HSE06 run on interstitial O near the interface of amorphous HfO2 on amorphous InGaZnO4, 0.5 Å into the amorphous HfO2 from interface 1, bonded to 1 Hf + 1 O + 1 Zn at charge 0, bonded to 1 Hf + 1 In + 1 Zn at charge -2 (remark: one site in one model; a metastable level; includes a wider rearrangement of the stack; not converged with the cell's size; its depth differs with its charge; this method missed its lab check; includes rebonding) finished: vertical trap level ET − EV(a-InGaZnO4) for charge -1 → -2 = 3.73 eV, E_relax after vertical transition (-1 → -2) = 2.36 eV, mass-weighted structural difference between the equilibrium geometries in charge states -1 and -2 = 22.6 amu^½ Å
HSE06 run on interstitial O near the interface of amorphous SiO2 on amorphous InGaZnO4, 1.7 Å into the amorphous InGaZnO4 from interface 2, bonded to 1 O at charge +2, bonded to 1 Ga + 1 In + 1 Zn at charge -2 (remark: one site in one model; the glass itself may hold the carrier; not converged with the cell's size; this method missed its lab check; includes rebonding) finished: vertical trap level ET − EV(a-InGaZnO4) for charge +2 → +1 = 2.59 eV, E_relax after vertical transition (+2 → +1) = 2.24 eV, mass-weighted structural difference between the equilibrium geometries in charge states +2 and +1 = 8.4 amu^½ Å